Simulation summary

Q: What does r2SCAN+SOC give for Au$_2$Ag$_2$In$_3$Sn$_5$ (Fmm2)?
A: The E$_{form}$ is -0.1 eV atom⁻¹.

Task: estimate the HSE06 result for Li$_2$HfZnIn$_2$ (I4mm).
Answer: E$_{form}$ -0.2 eV atom⁻¹

Task: estimate the WC result for Hg$_3$Te$_2$I$_2$ (I2$_1$3) (remark: doubtful: it includes the strain energy of another functional's geometry).
Answer: E$_{form}$ -0.3 eV atom⁻¹

Task: estimate the optB88-vdW result for tantalum diboride (I4$_1$/amd).
Answer: D(E) averaged from about 0.2 eV below to about 0.2 eV above E$_F$ 0.305 states/eV per atom